Computed values

Calculations on monoclinic Ba₂SrWO₆ (C2/m) with PBEsol yield a volume per atom of 16 Å^3/atom.

Calculations on tetragonal Ti₃HfCN₃ (P4mm) with MACE-MPA-0 (machine-learned potential) yield a bulk modulus of 268 GPa.

Calculations on monoclinic Ca₂HfSnO₆ (C2/m) with HSE06 yield a theoretical VBM–CBM gap of 5.9 eV.

With HSE06, we obtain for monoclinic Ta₃Nb₃As₃Sb₂P (C2) a volume per atom of 18 Å^3/atom.